Computed values

formula & symmetry & system & functional & remark & surface energy γ [J/m^2] \\
\hline
TiGe$_{23}$N$_{32}$(20-1) & No. 12 & - & r²SCAN & - & 2.22 \\
Hg$_{4}$Pt$_{3}$Pd(221) & No. 123 & - & PBEsol & - & 1.20 \\
Li$_{23}$N$_{8}$H(10-10) & No. 156 & - & r²SCAN & may be polar & 1.34 \\
MoTaTi(10-10) & No. 156 & - & r²SCAN & - & 2.71 \\
CuPt$_{4}$W$_{2}$(001) & No. 139 & - & r²SCAN & - & 1.71 \\
Cu$_{16}$PtTi$_{20}$P$_{24}$Te$_{8}$(0001) & No. 164 & - & r²SCAN & - & 0.22 \\
ordered Ga$_{0.25}$Al$_{0.75}$P(10-10) & No. 156 & - & r²SCAN & - & 0.89 \\
VAcO$_{4}$(310) & No. 141 & - & r²SCAN & - & 0.64 \\
TiMg$_{6}$O$_{8}$(112) & No. 5 & - & r²SCAN & may be polar & 1.13 \\
SnKP(0001) & No. 186 & - & r²SCAN & may be polar & 0.45 \\
1T-vanadium diselenide(001) & - & - & r2SCAN+rVV10 & - & 0.20 \\
Hf4Ir2Pd2Sn2SbAs & R3m & (10-17) surface & r²SCAN & may be polar & 1.89 \\
Th2PO2 & P-3m1 & (10-14) surface & PBEsol & - & 0.94 \\
Ta2Co3Al & P63/mmc & (11-20) surface & r²SCAN & - & 2.68 \\
InAlAs2 & Pna21 & (320) surface & r²SCAN & - & 0.64 \\
Ag$_{2}$Sm$_{5}$Sb(310) & No. 140 & - & r2SCAN+rVV10 & - & 1.13 \\